DFT results

The (110) surface of Ni3Ga2Al in P4/mmm (6.1 Å film) was studied in HSE06, where its WF equals 4.76 eV.
A (0001) film of Ru2IrO6 (about 8 Å thick ({111} on the underlying cubic axes)) was studied in PBEsol+SOC, where its WF equals 5.37 eV.